Computed values

loss of one Cl atom from adsorbed SiBrCl$_{3}$ to the surface, forming SiBrCl$_{2}$* and Cl*, on Si-terminated Mo$_{5}$Si$_{3}$(110) | rev-vdW-DF2 | breaking Cl-Si bond distance at the TS: 2.23 Å | magnitude of the imaginary frequency at the transition state in the rigid-slab approximation: 77 cm^-1 | q$_{Bader}$(ads) at the TS: -0.28 e | ZPE difference between transition state and initial state: -0.02 eV
the reaction SiCl4* → SiCl3* + Cl* on Si-terminated tetragonal WSi2(112) | rev-vdW-DF2 (remark: the saddle is mainly another motion than the bond's breaking) | breaking Cl-Si bond distance at the TS: 2.20 Å | magnitude of the imaginary frequency at the transition state in the rigid-slab approximation: 29 cm^-1 | q$_{Bader}$(ads) at the TS: -0.50 e | ZPE difference between transition state and initial state: -0.03 eV
the reaction SiCl3* → SiCl2* + Cl* on Si-terminated NbSi2(10-12) | rev-vdW-DF2 | breaking Cl-Si bond distance at the TS: 2.42 Å | magnitude of the imaginary frequency at the transition state in the rigid-slab approximation: 43 cm^-1 | q$_{Bader}$(ads) at the TS: -0.64 e | ZPE difference between transition state and initial state: -0.01 eV